| Formula | Symmetry | Method | Enthalpy of formation [eV/atom] |
|---|---|---|---|
| ZnRu2Nb2 | Cmcm, orthorhombic | r²SCAN | -0.25 |
| GaAu3Sr2 | Pmm2, orthorhombic | r²SCAN | -0.76 |
| BiAuAg14 | Amm2, orthorhombic | r²SCAN | 0.03 |
| Rb4SrNp3O12 | Im-3m | r²SCAN | -2.89 |
| FeRuRh2 | I4/mmm | r²SCAN | -0.02 |
| Gd2TcGa6 | Fm-3m | r²SCAN | -0.57 |
| NpHgRb2Br6 | R3, rhombohedral | r2SCAN+U | -1.61 |
| Ba2V3O8(OH) | P21/m | r2SCAN+U | -2.73 |
| Pd4La2CaGe3 | P-4m2, tetragonal | r²SCAN | -0.85 |
| InSbF4 | P21/c | r2SCAN+rVV10 | -2.28 |
| PaIn3Ca2Te6 | C2/m, monoclinic | r2SCAN+rVV10 | -0.99 |
| CoNa3K3Br8 | R-3m, rhombohedral | r2SCAN+U+rVV10 | -1.62 |
| IrNi4Ca2Ge3 | P-4m2, tetragonal | r²SCAN | -0.43 |
| GaInTl2I4 | P2/m, monoclinic | r2SCAN+rVV10 | -0.53 |
| IrLa4PSe2 | P2/m, monoclinic | r2SCAN+rVV10 | -1.78 |
| KBa2Os3O12 | R-3m | r²SCAN | -1.72 |
| C15H15IN2O4 | Cc, monoclinic | r2SCAN+rVV10 | -0.21 |
| Sm3Si6N11 | P4bm, tetragonal | r²SCAN | -1.53 |
| Sc5BTe4 | I4/m, tetragonal | r²SCAN | -1.16 |
| TlPd5As | P4/mmm, tetragonal | r²SCAN | -0.38 |
| C15H16N5O3 | P-1, triclinic | r2SCAN+rVV10 | -0.13 |
| Tl2Pt(IO3)6 | R-3 | r²SCAN | -0.42 |
| Ag3Pd12Rh | P4/mmm, tetragonal | r²SCAN | 0.00 |
| Sn6Fe6Hf | P6/mmm, hexagonal | r²SCAN | 0.00 |
| CsK3Cu2P2 | Pm | r2SCAN+rVV10 | -0.41 |
| C14H13NO6Zn | P-1 | r2SCAN+rVV10 | -0.45 |
| UIBrF | R3m, rhombohedral | r2SCAN+rVV10 | -2.36 |
| Ca2Ga3Ge | Pmm2 | r²SCAN | -0.61 |
| CdYLiBr6 | P-31c, trigonal | r2SCAN+rVV10 | -1.66 |
| Al7InY12 | I4/mcm, tetragonal | r²SCAN | -0.43 |
| Al3AgSr2Ge4 | P-4m2, tetragonal | r²SCAN | -0.36 |
| SnGe3Br8 | R-3m, rhombohedral | r2SCAN+rVV10 | -0.60 |